Task: estimate the RPBE on rescaled rev-vdW-DF2 geometries result for boron interstitial in the subsurface region of Al(111) (2.0 B atoms/nm², lowest-energy site 2.15–4.3 Å below the surface) (remark: the same calculation in rev-vdW-DF2 missed its lab check on pure metals; reference state: a whole plane shifted sideways, so it may depend on the slab's size).
Answer: energy relative to adsorbed B -0.16 eV